First-principles data

At the r2SCAN level, Al/V co-doped tetragonal HfO₂ (P42/nmc) with 9.38% Al and 9.38% V on the cation sites (σ = 0, single SQS configuration, Hf₂₆Al₃V₃O₆₄) (remark: not checked against measurements; the tetragonal cell is distorted, and is tetragonal only on average) shows an ε∞ (mean) of 4.78.

According to r2SCAN, Sb on Se's site in MgZn7Se8 (space group F-43m) (an ordered alloy, on the 16e site with 4 Zn neighbours at a mean 2.47 Å) has a shortest Sb–Zn bond length, q = +1 of 2.57 Å, an antimony displacement from the lattice site in the +1 charge state of 0.06 Å, a shortest Sb–Zn bond length, q = 0 of 2.54 Å, an antimony displacement from the lattice site in the 0 charge state of 0.03 Å, a shortest Sb–Zn bond length, q = -1 of 2.51 Å and an antimony displacement from the lattice site in the -1 charge state of 0.01 Å.

At the LAK ΔSCF on r2SCAN geometries level, an O atom (bonded to 3 Hf at 2.02 to 2.22 Å; 2.6 Å from the defect's centre; 3.7 Å into the monoclinic HfO2(010) from the electrode's outer plane) at interstitial O (1.9 Å into the monoclinic HfO2(010) from the electrode's outer plane) in a stack of monoclinic HfO₂(010) between platinum(111) electrodes (remark: atoms' shifts narrowly missed their lab check; one small model of the interface) shows an O 1s core-level shift (CLS) referenced to the same atom in the defect-free cell of -0.32 eV.

At the optB88-vdW//rev-vdW-DF2 level, atomic N adsorbed on Al/Cu-terminated η2-CuAl(001) (axes b < c < a) (remark: the same calculation in rev-vdW-DF2 missed its lab check) shows a formation energy referenced to gas-phase NH₃ and H₂ of 0.23 eV.

According to DD-r2SCAN, selenium on the oxygen site (Se_O) in wurtzite zinc oxide (lowest-energy configuration for each charge state) (remark: not checked against measurements) has a relaxation volume ΔV_rel of the +1 charge state, Fermi energy at the valence band edge of 17.0 Å³, a ΔV_rel (q = +1, EF = EC) of 19.5 Å³, a linear strain dependence of the formation energy under in-plane biaxial tension on (001), defect charge +1, Fermi level pinned at the valence band edge of -237 meV/% and a ∂E_form/∂ε for [100] uniaxial loading with free lateral relaxation, tensile strain positive, charge +1, Fermi energy at the VBM of -65 meV/%.

According to rev-vdW-DF2, Cl* on Mo(100) (Cl at its most stable site, 1.3 atoms/nm²) has a vertical position of Cl above the clean surface's outermost atoms of 2.14 Å, a Cl–Mo nearest-neighbour distance of 2.49 Å and an atoms-in-molecules (AIM) charge of chlorine of -0.61 e.

At the r2SCAN+rVV10 level, a top La atom (originally bonded to 6 O) carrying 3 Cl and 1 py (the surface has 3 H on its O atoms; py = pyridine) on bare h-La₂O₃(0001) slab (periodic surface cell, 1.20 nm² in area) (remark: a state may be metastable) shows a La Bader charge of 2.12 e, a Q_Bader(ligands, total) of -2.35 e, an outward atomic displacement of La of 0.73 Å, a length of the shortest bond between La and a surface atom of 2.28 Å and a number of bonds anchoring the lanthanum atom to the surface that remain of 3.

According to HSE06, indium on the tin site (In_Sn) in rutile tin dioxide (space group P4₂/mnm) (charge +1, spin 1, about C2v symmetry, nucleus: Sn with 6 O at 2.01 to 2.18 Å, 2.18 Å from the atom with the most spin, mean of 2 alike) (remark: the isotropic part lacks core polarization) has an A(¹¹⁹Sn) principal value (smallest in magnitude) of 50.1 MHz, an intermediate-magnitude principal value of the ¹¹⁹Sn hyperfine tensor of 53.5 MHz and a tin-119 hyperfine tensor eigenvalue with the largest absolute value of 60.2 MHz.

At the r2SCAN level, an O atom (bonded to 3 Ga; 3.37 Å from the defect) at interstitial H (charge -1; as H on metal; nearest metals Ga at 1.5 Å, Ga at 2.7 Å, Ga at 2.8 Å, Ga at 3.2 Å and Zn at 3.4 Å) in amorphous Ga-Zn oxide (Ga:Zn = 5:1) (remark: not checked against measurements; a learned potential made the glass; usually not the lowest form at this charge; without the cell's charged background, about 0.2 eV higher per unit of positive charge; with the core hole its sign may differ) shows an initial-state O 1s core-level binding energy shift relative to the O average in the defect-free film of 0.45 eV and a change in the atom's initial-state O 1s binding energy on introducing the defect of 0.08 eV.

At the PBEsol ΔSCF on r2SCAN geometries level, the arsenic-indium pair (As_Ge–In_Ge) in diamond-cubic germanium (at the measured lattice, charge 0, atom: In with 3 Ge at 2.55 to 2.56 Å and 1 As at 2.62 Å, part of the defect) (remark: such values missed their lab check, which had only other elements; one k-point can split like atoms by about 0.3 eV) shows an In 3d core-level binding energy shift relative to substitutional In on the Ge site in charge state -1 of 0.45 eV.

According to harmonic transition-state theory on rev-vdW-DF2, the reaction Al(CH₃)₂Cl* → Al(CH₃)Cl* + CH₃* on the Al/Ni termination of NiAl(110) precovered by CO at 8.5 per nm² (slab area 0.94 × 10⁻¹⁴ cm² per cell) (remark: this method missed its lab check on clean surfaces' barriers; the barrier may be too high, as the path starts above the reactants' lowest state; any barrier to entering the layer is left out; may be too fast, as any rise to the separated fragments isn't counted) has a log10(sr) at 300 °C, with sr the reactive sticking coefficient without blocking by the layer of -8.4.

According to rev-vdW-DF2 on r2SCAN+rVV10 geometries, the reaction Si-H + HBr → Si-Br + H2 of one molecule with one Si-H bond in a-Si:H with 10 at.% H (H₁₂Si₁₀₈ model) (mean of representative bonds, n = 2) (remark: barely checked against measurements; a learned potential made the glass; probably about 0.2 eV too low, to judge by coupled cluster on molecules; the molecule may have easier ways to react) has an Ea (from the molecule's lowest state next to the bond) of -0.02 eV.